Simulation summary

Calculations on the (11-20) facet of In3GaAs4 [P3m1] (t_film = 6.3 Å) with PET-OMat-S+D3(BJ) (machine-learned potential) yield a surface energy per unit area of 0.62 J/m².
Calculations on the (10-10) facet of UPtAl [P-62m] (t_film = 5.9 Å) with PBEsol+SOC (remark: doubtful: the cells may be in different spin or electronic states, so their differences needn't come from the stated change) yield a surface energy per unit area of 1.95 J/m².
Calculations on the (001) facet of Zr6Zn5In [Immm] (t_film = 6.5 Å) with hybrid DFT (HSE06) (remark: doubtful: it includes the strain energy of another functional's geometry) yield a surface energy per unit area of 1.76 J/m².
With DFT (r2SCAN), we obtain for the (11-20) facet of SrMg2P2 [P-3m1] (t_film = 6.4 Å) a surface energy per unit area of 1.00 J/m².
With vdW-DF2, we obtain for the (110) facet of Cd3HgSe4 [Pmn21] (t_film = 11.3 Å) (remark: doubtful: it includes the strain energy of another functional's geometry) a surface energy per unit area of 0.28 J/m².
With SevenNet-0 (machine-learned potential), we obtain for the (11-20) facet of Co2NiCu [R3m] (t_film = 3.7 Å) a surface energy per unit area of 2.17 J/m².
With hybrid DFT (HSE06), we obtain for the (010) facet of CdZnO2 [Cmc21] (t_film = 12.6 Å) a surface energy per unit area of 1.06 J/m².
Calculations on the (10-11) facet of Ta7Cr6 [R-3m] (t_film = 4.2 Å) with MACE-MPA-0 (machine-learned potential) yield a surface energy per unit area of 2.64 J/m².
Calculations on the (11-20) facet of PdPt2NiGe2 [P3m1] (t_film = 8.0 Å) with DFT (r2SCAN) yield a surface energy per unit area of 1.53 J/m².
With WC, we obtain for the (110) facet of ZnAl3 [P4/mmm] (t_film = 8.0 Å) (remark: doubtful: it includes the strain energy of another functional's geometry) a surface energy per unit area of 1.04 J/m².
Calculations on the (001) facet of Ag8Cu [C2/m] (t_film = 10.7 Å) with SevenNet-0 (machine-learned potential) yield a surface energy per unit area of 0.86 J/m².
With DFT-LDA, we obtain for the (11-20) facet of YTlGeBr6 [P312] (t_film = 14.4 Å) (remark: doubtful: it includes the strain energy of another functional's geometry) a surface energy per unit area of 0.25 J/m².
Calculations on the (11-20) facet of ZnWN2 [P63/mmc] (t_film = 7.2 Å) with DFT-LDA (remark: doubtful: it includes the strain energy of another functional's geometry) yield a surface energy per unit area of 3.31 J/m².
Calculations on the (10-10) surface of Mg6Pt2Ag [P-3m1] (8.0 Å film) with PET-MAD-S 1.6 (machine-learned potential) yield a surface energy per unit area of 1.13 J/m².
With DFT (PBEsol), we obtain for the (001) facet of YNi4P2 [P42/mnm] (t_film = 7.1 Å) a surface energy per unit area of 2.05 J/m².
Calculations on the (010) surface of KCl2 [C2/m] (10.8 Å film) with PET-OMat-S (machine-learned potential) yield a surface energy per unit area of 0.27 J/m².
With DFT (r2SCAN), we obtain for the (10-10) facet of BaMg2 [P63/mmc] (t_film = 17.0 Å) a surface energy per unit area of 0.47 J/m².
Calculations on the (010) facet of RhPtGe2 [Pmn21] (t_film = 11.1 Å) with DFT-LDA (remark: doubtful: it includes the strain energy of another functional's geometry) yield a surface energy per unit area of 2.27 J/m².
With DFT (r2SCAN), we obtain for the (110) facet of La5NS4 [I4/mmm] (t_film = 11.5 Å) a surface energy per unit area of 0.54 J/m².
Calculations on the (110) facet of TaAu2Cu [P4/mmm] (t_film = 6.2 Å) with EAM (force field) yield a surface energy per unit area of 1.17 J/m².
With DFT-LDA, we obtain for the (11-20) facet of Sr2PdCuAs2 [P-6m2] (t_film = 6.3 Å) (remark: doubtful: it includes the strain energy of another functional's geometry) a surface energy per unit area of 1.24 J/m².
Calculations on the (010) surface of LaZn2GaGe [Imm2] (8.6 Å film) with DFT (r2SCAN) yield a surface energy per unit area of 0.94 J/m².
With PET-OMAD-S (machine-learned potential), we obtain for the (010) facet of Ga4Se3Te3 [Cm] (t_film = 8.1 Å) a surface energy per unit area of 0.32 J/m².
With r²SCAN+D3(BJ), we obtain for the (10-10) facet of Y2PdAs2 [P63mc] (t_film = 7.4 Å) a surface energy per unit area of 1.79 J/m².